Computed values

We ran r2SCAN on hexagonal SiC (4H, P6₃mc) containing 3.8×10²⁰ In atoms/cm³ in place of 0.781% of the C atoms (neutral dopant in a periodic supercell, hexagonal site with 4 Si neighbors, undoped r2SCAN lattice parameters, 3m site symmetry, without SOC) (remark: not checked against measurements; another form is close in energy, and other methods may prefer it) and found that its theoretical band centre of the majority-spin In p impurity band in the band gap above the VBM is 1.17 eV, its theoretical lower edge of the majority-spin In p in-gap level relative to the valence band maximum is 1.00 eV, its theoretical top of the majority-spin In p impurity band in the band gap, measured from the valence band maximum is 1.47 eV, its majority-spin In p gap-state occupancy is 100 % and its fraction on the indium atom of the majority-spin In p level in the gap is 31 %.
When diffusion of the Si self-interstitial along the coincidence interface of C54 TiSi2(001) with Ti-terminated TiN(111) (7:19 commensurate surface cells, twist angle 4.2°, in-plane strains of -3.1% and -3.6% in TiN, axes chosen so that a < b < c) is calculated with r2SCAN (remark: this method missed its lab check; an idealized interface; the host has moments that may be an artifact; not relaxed in its magnetic state; may depend on the cell's width; the interface was relaxed in a higher electronic state), the activation energy for migration along [110] is 1.23 eV, the in-plane diffusion barrier normal to [110] is 1.23 eV, the excess migration barrier over bulk for the easiest direction is 1.16 eV and the migration barrier in the easiest direction minus the bulk's, plus the segregation energy is -1.21 eV.
When a C atom (bonded to 3 H and O; one of 5 alike) of intact adsorbed Ta(OMe)5 on SiO$_2$(101) (α-cristobalite, single SiOH: 4.9 nm⁻²) (at a coverage of 0.61/nm²) is calculated with HSE06 ΔSCF on r2SCAN+rVV10 geometries (remark: not checked against measurements), the core-level C 1s binding-energy shift (relative to C bonded to 3 H and O in gaseous Ta(OMe)5) is -0.27 eV.
When an O atom (neighbours Ga at 1.88 Å (which has 5 O), In at 2.01 Å (4 O), In at 2.09 Å (6 O)) in amorphous InGaO_x (In/Ga = 1/5) (non-defective cell, melt-quench realization 7, spectrum broadened by 1 eV, photon energies calibrated using the experimental ZnO peak) is calculated with r2SCAN with a full core hole (remark: not checked against measurements; a learned potential made the glass), the σ$_{peak}$ (O K-edge absorption, 1st of 5 peaks) is 0.42 Mb, the O K-edge XAS intensity at the top of peak 2 of 5 (as a cross section) is 0.78 Mb, the absolute height of the 3rd of 5 oxygen K-edge absorption peaks is 0.86 Mb, the O K-edge absorption cross section at the 4th of 5 peaks is 0.69 Mb and the O K-edge absorption cross section at the 5th of 5 peaks is 0.47 Mb.
We ran transition-state theory on r2SCAN+rVV10 with PBEsol's prefactor on an isolated Au adatom on Pt(111) under 1.5% biaxial tensile strain (remark: not checked against measurements; the slab's magnetism may be an artefact) and found that its hop frequency per pathway in the easiest direction at 25 °C is 1.9e+08 s⁻¹, its hop frequency per pathway in the easiest direction at 100 °C is 1.2e+09 s⁻¹, its hop frequency per pathway in the easiest direction at 250 °C is 9.2e+09 s⁻¹ and its hop frequency per pathway in the easiest direction at 400 °C is 2.9e+10 s⁻¹.
When an H atom (of a hydroxyl; nearest O at 1.021 and 1.52 Å; its O has Ga at 1.85 Å (which has 4 O), Ga at 1.93 Å (5 O)) at interstitial H (charge +1; as a hydroxyl; nearest metals Ga at 2.3 Å, Ga at 2.3 Å, Ga at 2.5 Å, Ga at 2.5 Å and Ga at 3.1 Å) in glassy Ga$_2$O$_3$ is calculated with HSE06 on r2SCAN geometries (remark: such values missed their lab check, which had only other elements; a learned potential made the glass), the C_Q (e²qQ/h) of ²H is 0.142 MHz and the η$_Q$ is 0.11.
When the etch step (*N)(*O)2Si(OH) + H2O(g) → (*N)(*O)Si(OH)2 + *OH (H2O breaking the Si-O back bond) on amorphous Si$_2$N$_2$O with NH$_2$, OH and NH surface densities of 1.7, 3.4 and 3.4 nm⁻², respectively (at the Si atom initially coordinated to three O at 1.62, 1.63 and 1.63 Å and one N at 1.71 Å, breaking the 1.63 Å bond, 1.18 nm² supercell) is calculated with transition-state theory on rev-vdW-DF2//r2SCAN+rVV10 (remark: r2SCAN+rVV10 missed its lab check on barriers; a higher saddle may lie on the way; its edge-sharing tetrahedra may be unusually reactive; one patch of a glass that a learned potential made; one site of one small amorphous model; the surface is metastable, as it has a lower form), the log₁₀ of the barrier-crossing rate (s⁻¹ per free site) from the gas phase at 250 °C and 1 Torr is -5.0, the log₁₀ of the barrier-crossing rate (s⁻¹ per free site) from the gas phase at 600 °C and 1 Torr is -2.2, the log₁₀ of the surface reaction rate constant k (s⁻¹) from the adsorbed state at 25 °C is -13.3, the log₁₀ of the surface reaction rate constant k (s⁻¹) from the adsorbed state at 250 °C is -2.0 and the log₁₀ of the surface reaction rate constant k (s⁻¹) from the adsorbed state at 600 °C is 4.1.
When Bi_3 cluster on the clean RuO$_2$(110) surface (lowest-energy structure found, unreacted with the surface) is calculated with PBEsol (remark: the same calculation in r2SCAN+rVV10 missed its lab check; includes a change of the slab's own moment; the slab's magnetism may be an artefact), the ΔE for detaching one adatom to infinite separation on the surface is 0.56 eV.
When Ge–Si bond oxidation in GeH$_2$(SiH$_3$)-SiH$_3$ (SiGe cluster model) by aqueous H$_2$O$_2$ (with 4 extra explicit solvent waters and 1 molar etchant, an alternative (concerted oxidation) to the lowest-lying pathway found) is calculated with r2SCAN-D4/SMD//B3LYP-D4 (remark: this method missed its lab check; ωB97M-V's barriers for Ge and SiGe are far above those from measured etch rates), the activation free energy at 25 °C (largest rise from the reactants or any earlier minimum) is 86.1 kJ mol⁻¹.
We ran HSE06 ΔSCF on r2SCAN+rVV10 geometries on a Zr atom (in C9H17N2Zr; bonded to 2 N and 5 C, and to 2 F of the surface) of reacted ZrCp(NMe2)3 (split into C9H17FN2Zr (with F from the slab, on F) and C2H6N (on Si)) on Si(100)-(2×1), with one F on each dimer atom (coverage 0.85 per nm²) (remark: its lab check passed, but had no case like this; its calibration, in a metal, may not carry over; other products may be lower; less sure for a transition metal in a compound) and found that its E$_B$(Zr 3d5/2) (adsorbate-free surface E$_{vac}$ = 0, calibrated to one experimental line) is 186.38 eV.
We ran LDA on PBEsol geometries on randomly placed Co atoms on Ni sites in NiSi2 in Fm-3m (2.9 per 100 lattice sites, or 9% of the Ni sites) and found that its Fermi-level DOS per atom is 0.25 states/(eV atom).
When Co on Au's site at the 1/2⟨110⟩ 60° dislocation in Au in Fm-3m (Burgers vector 1/2⟨110⟩, line along ⟨110⟩, glide plane (111), one defect per 8.7 Å of line) is calculated with RPBE on PBEsol geometries (remark: the same calculation in r2SCAN missed its lab check in other metals), the defect–dislocation binding energy, positive for attraction is 0.07 eV.
When gas-phase loss of an Cl atom from ScCl$_3$(thf), giving ScCl$_2$(thf) (thf: tetrahydrofuran) is calculated with PBE0-D3(BJ)//ωB97X-D3(BJ) (remark: not checked against measurements), the BDE(0 K) is 5.20 eV.
When Os diffusion by exchange with a vacancy in tungsten monocarbide in P$\bar{6}$m2 (substitutional on the W site, paired with a W vacancy, chemical potentials limited by the elemental phases or spontaneous vacancy formation, competing compounds neglected) is calculated with PBEsol on r2SCAN geometries (remark: the same calculation in r2SCAN missed its lab check; diffusion in real samples may be far faster), the activation energy for diffusion including vacancy formation in the tungsten-rich limit is 10.73 eV and the activation energy for diffusion including vacancy formation in the carbon-rich limit is 10.24 eV.
We ran HSE06 on r2SCAN+rVV10 geometries on the rock-salt phase of GaN containing 18.8 at.% Mg (cation basis) with a compensating N-site vacancy fraction of 6.25% (cell and ions relaxed to zero stress, single Ga$_{39}$Mg$_9$N$_{45}$ SQS cell) (remark: the same calculation in r2SCAN+rVV10 missed its lab check) and found that its ΔE relative to wurtzite is 500.9 meV per formula unit.
We ran HSE06 on r2SCAN geometries on a Ga atom (neighbours O at 1.80, 1.87 and 1.90 Å; H at 1.60 Å; nearest metal Ga at 2.83 Å; 1.6 Å from the defect) at an O vacancy holding one H (charge +1; as H on metal; the missing O was bonded to 2 Ga and 2 Zn; nearest metals Ga at 1.7 Å, Ga at 2.2 Å, Zn at 2.5 Å, Zn at 2.5 Å and Zn at 2.9 Å) in amorphous GaZnO_x (Ga/Zn = 2/1) (remark: such values missed their lab check; a learned potential made the glass) and found that its ⁷¹Ga quadrupole coupling C_Q (eQV_zz/h) is -21.8 MHz and its η$_Q$ is 0.78.
When Al(CH$_3$)$_2$Cl(ads) on RuAl(110) with Al/Ru termination is calculated with r2SCAN+rVV10//rev-vdW-DF2 (remark: the same calculation in rev-vdW-DF2 missed its lab check on binding energies; some starts fell apart, so it may be short-lived; the slab's lower magnetic state isn't used), the harmonic ΔG$_{ads}$ at 200 °C, 10 Pa is -0.86 eV, the harmonic ΔG$_{ads}$ at 300 °C, 10 Pa is -0.59 eV and the harmonic ΔG$_{ads}$ at 400 °C, 10 Pa is -0.32 eV.
When P on Si's site next to a vacancy of Si in 4H-SiC in P63mc (on the hexagonal site of Si and the quasi-cubic site of Si, net spin 2 μB at charge +1 and 3 μB at charge 0, in a metastable form at charge +1) is calculated with DD-r2SCAN (remark: the same atoms are lower as another defect; may be a broken-symmetry spin state; the spin is unsure), the mass-weighted lattice relaxation ΔQ between the +1 and 0 charge states is 0.78 amu^½ Å and the peak atomic displacement for the +1/0 charge-state pair is 0.12 Å.
When the reaction Si2H6(g) → SiH3* + SiH3* (dissociative adsorption) at the two atoms of one dimer (bare As and bare As) on clean (001) surface of InAs in the β2(2×4) structure (outermost-layer dimer, 2.96 nm² slab cell) is calculated with transition-state theory on r2SCAN+rVV10 (remark: this method missed its lab check on barriers), the log10 r (r in s⁻¹ per free site), from the gas phase at 1 Torr and 400 °C is -8.2, the log10 r (r in s⁻¹ per free site), from the gas phase at 1 Torr and 550 °C is -6.2, the log10 r (r in s⁻¹ per free site), from the gas phase at 1 Torr and 700 °C is -4.8, the log10 k (s⁻¹) for barrier crossing from the adsorbed state, 400 °C is -0.7, the log10 k (s⁻¹) for barrier crossing from the adsorbed state, 550 °C is 1.7 and the log10 k (s⁻¹) for barrier crossing from the adsorbed state, 700 °C is 3.3.
We ran r2SCAN on HSE06 geometries on Ca on Hf's site next to interstitial Li in monoclinic HfO2 in P21/c (charge 0, spin 1/2, about C1 symmetry, nucleus: Hf with 7 O at 2.05 to 2.20 Å, 3.52 Å from the atom with the most spin) (remark: this charge is never the stable one) and found that its atomic spin population (Voronoi partitioning) is -0.004 electrons.
We ran HISS on a substitutional fluorine impurity (F_O) in an amorphous oxide of In and Zn in the atomic ratio 1:3 (at an O site with original bond lengths of 1.95, 2.00 and 2.03 Å (Zn–O) and 2.05 Å (In–O)) (remark: a learned potential made the glass; not checked against measurements; one site in one model; includes a lasting rearrangement of the glass) and found that its energy of reaction of ½F$_2$ with the oxygen vacancy of charge 0 to give a filled site of charge +1 (Fermi level at the bottom of the conduction band, negative if energetically favourable) is -4.51 eV and its energy of reaction of ½F$_2$ with the oxygen vacancy of charge +2 to give a filled site of charge +1 (Fermi level at the bottom of the conduction band, negative if energetically favourable) is -5.42 eV.
When a F-on-P substitution (F$_{\mathrm{P}}$) in cubic boron monophosphide (1E20 defects/cm3, defect charge -1 e, 1 unpaired e⁻, F relaxed away from the ideal site, free-carrier scattering not included) is calculated with PBEsol (partly with r2SCAN force constants) + T-matrix and Boltzmann transport (remark: the same calculation in r2SCAN missed its lab check on dopants that give free carriers; leaves out scattering by the defect's spin or reorientation; from a small supercell, whose images affect the defect strongly), the average phonon-defect scattering rate at 1.5 THz due to the mass difference only is 0.0056 ns⁻¹, the average phonon-defect scattering rate at 2 THz due to the mass difference only is 0.018 ns⁻¹, the average phonon-defect scattering rate at 3 THz due to the mass difference only is 0.093 ns⁻¹, the average phonon-defect scattering rate at 4 THz due to the mass difference only is 0.31 ns⁻¹, the average phonon-defect scattering rate at 6 THz due to the mass difference only is 2.2 ns⁻¹ and the average phonon-defect scattering rate at 8 THz due to the mass difference only is 10 ns⁻¹.
When the reaction GaCl3(g) → GaCl2* + Cl* (dissociative adsorption) at the two atoms of one dimer (bare Ge and bare Ge) on otherwise Cl-terminated Ge(001)-(2×1) (surface supercell of 2.56 nm²) is calculated with rev-vdW-DF2//r2SCAN+rVV10 (remark: r2SCAN+rVV10 missed its lab check on barriers; a higher saddle may lie on the way; a lower path may exist; the saddle covers only a later part of the step; the saddle covers only part of the step), the barrier for the reverse reaction is 0.09 eV.
We ran r2SCAN on a Ga atom (with a share of the trapped electrons; neighbours O at 1.89, 1.94 and 1.95 Å; nearest metal Ga at 2.49 Å; 2.39 Å from the defect) at interstitial H (charge -1; as a hydroxyl; nearest metals Ga at 2.4 Å, Ga at 2.5 Å, Ga at 2.6 Å, Ga at 2.6 Å and Ga at 2.9 Å) in amorphous GaZnO_x (Ga/Zn = 5/1) (remark: a learned potential made the glass; metals trap two of the electrons; includes a lasting rearrangement of the glass) and found that its increase in s-electron count within the atomic sphere relative to the same atom without the defect is 0.12.